Compound, Symmetry, Functional, Result
Mg₈In₃Bi₂ intermetallic, Cmmm, r²SCAN, In-5s N(EF) per eV per In atom 0.092; In-5p N(EF) per eV per In atom 0.61; Bi-6s N(EF) per eV per Bi atom 0.024; Bi-6p N(EF) per eV per Bi atom 0.20
La₄Co₃FeO₁₂ (lanthanum cobalt iron oxide), P1̄, r2SCAN+U, E_form -2.63 eV/atom
CsTi₂Br₇ (cesium titanium bromide), P2₁/m, r2SCAN+U+rVV10 shifted to the HSE06 gap, 589 nm refractive index along an indicatrix axis inclined at 30° to a 1.96; principal refractive index at 589 nm (axis inclined 31° to c) 2.11; refractive index for 589 nm light polarised parallel to the b-axis 2.11
Cs2Sn2SeS2, C2/m, r2SCAN+rVV10, calculated lowest direct bandgap 0.87 eV; calculated band-gap energy (incl. SOC) 0.70 eV